[r²SCAN] VAl2 (P6/mmm): mean atomic volume = 14 Å³ per atom
[HSE06] HfWIn4 (F-43m): formation energy = 0.7 eV per atom
[HSE06] Sc2Se3 (Pnma), +4.5% biaxial strain in the (001) plane, other dimensions held (remark: without LO-TO splitting): ω_max(Γ) = 262 cm-1
[LDA] indium(I) selenide (P-3m1): softest optical mode frequency at q = 0 (negative if unstable) = 94.56 cm-1